Formula & Space group & System & Method & Remark & Result & experiment \\
\hline
BaPdAuIn$_2$ intermetallic & P4/nmm, no. 129 & (100) surface, BaPdAuIn$_2$-terminated, with BaPdAuIn$_2$ beneath & DFT (r2SCAN) & - & displacement of surface barium atoms away from the middle of the slab -0.11 Å; displacement of surface palladium atoms away from the middle of the slab -0.28 Å; displacement of surface gold atoms away from the middle of the slab -0.23 Å & - \\
zincblende GaAs & - & Sn–vacancy pair moving on the Ga sublattice, 2- charge state & RPA+ on HSE06's orbitals & this method missed its lab check & migration energy for three-dimensional diffusion 2.17 eV & - \\
La2NiO4 & I4/mmm & - & r2SCAN+U & - & convex hull distance ΔE$_{hull}$ 16 meV/atom; mass density 7.04 g/cm3 & La2NiO4 (Fmmm): density = 7.02 g/cm³ (powder, 298 K, from literature cell parameters, X-ray density) \\
wurtzite ZnO & P6$_3$mc, no. 186 & S replacing O paired with Ag replacing Zn & DFT (r2SCAN) & Ag_Zn–S_O(+5) can rearrange into a lower defect; Ag_Zn–S_O(+5) has rearranged away from the named sites; the host may rearrange around Ag_Zn–S_O(+5); Ag_Zn–S_O(+5) may not be converged & transition level (5+/3+) above E$_v$ -0.22 eV & - \\
yttrium germanide YGe$_2$ & Cmcm, no. 63 & (110) surface, Y-terminated, with Ge beneath & DFT (r2SCAN) & - & direction-averaged surface stress (tensile positive) 0.2 N/m & - \\
cadmium zinc oxide CdZn$_4$O$_5$ & I$\bar{4}$m2, no. 119 & missing Zn atom, site 4e at 0 0 0.2 & r2SCAN with HSE06 band edges & - & number of unpaired electrons in the -1 charge state 1; number of unpaired electrons in the -2 charge state 0.00 & - \\
zincblende BAs & - & H interstitial paired with Si replacing As & hybrid DFT (HSE06) & - & binding energy E$_b$ (isolated defects minus complex) for E$_F$ at the VBM 1.67 eV; binding energy E$_b$ (isolated defects minus complex) for E$_F$ at midgap 1.39 eV; binding energy E$_b$ (isolated defects minus complex) for E$_F$ at the CBM -0.34 eV; binding energy E$_b$ (isolated defects minus complex) for neutral defects 2.30 eV & - \\
hafnium zirconium oxide HfZrO$_4$ & Pc, no. 7 & La replacing Hf, an ordered alloy & hybrid DFT (HSE06) & the host may rearrange around La_Hf(+1); the host may rearrange around La_Hf(+2) & double donor level (2+/+) above E$_v$ 0.40 eV; double donor level (2+/+) below E$_c$ 5.19 eV & - \\
B$_6$P & R$\bar{3}$m, no. 166 & C replacing P & r2SCAN with HSE06 band edges & - & acceptor level (0/-) above E$_v$ 0.14 eV; acceptor level (0/-) below E$_c$ 3.08 eV & - \\
zinc-blende InAs & F-43m & Y on In's site, in the growth that favours it most & r2SCAN+rVV10 with HSE06 band edges & - & defect formation energy with E$_F$ halfway between the VBM and CBM 1.66 eV & - \\
bismuth mercury nitride BiHgN & P$\bar{1}$, no. 2 & (011) surface, terminated by 0.5 Hg (out of BiHg), with N beneath & r2SCAN+rVV10 & - & electron work function 4.2 eV & - \\
Ca$_2$FeO$_3$Cl (101) & P4/nmm, no. 129 & O-terminated, with Fe beneath, from the bulk band edges & hybrid DFT (HSE06) & - & E$_{vac}$ − E$_{VBM}$ 6.1 eV & - \\
3R-CaSi2 & R-3m & dilute Cu solute & DFT (r2SCAN) & it replaces Si & enthalpy of solution at saturation 1.99 eV; volume change of the host lattice 4.4 Å³ per solute atom; strongest solute–vacancy binding energy among neighboring sites 0.66 eV & - \\
UPS & P4/nmm & (001) surface, ending in S over U & DFT (r2SCAN) & - & electron work function 4.4 eV & - \\
Gd3CI3 & P21/m & (001) surface, ending in 2 I over Gd, from the bulk band edges & r2SCAN+rVV10 & - & E$_{vac}$ − E$_{VBM}$ 3.4 eV & - \\
In2SbAs & P-4m2 & neutral As vacancy, As-rich & r2SCAN+rVV10 & - & ΔE$_f$ without atomic relaxation 3.25 eV & - \\